DFT-r2SCAN gives sodium diffusing by the vacancy mechanism in rhodium aluminide (RhAl) (space group Pm-3m) (substitutional on the Rh site, paired with V_Rh) a Q_Bader(Na), lowest-energy state of 0.73 e, a Na magnetic moment in the lowest-energy configuration of 0 Bohr magnetons, a defect relaxation volume in the ground state of 2.0 Å3, a d_min(Na-Al) in the lowest-energy configuration of 2.65 Å and a d_min(Na-Rh) in the lowest-energy configuration of 2.97 Å.
DFT-r2SCAN predicts that Na substituting for Ni in amorphous Ni60Nb40 (average over sites) (remark: a learned potential made the glass) has a Bader partial charge of sodium of 0.70 e, an atoms-in-molecules (AIM) volume of Na of 6.8 Å3, a magnetic moment per Na atom of 0 Bohr magnetons and a NN distance around Na of 2.49 Å.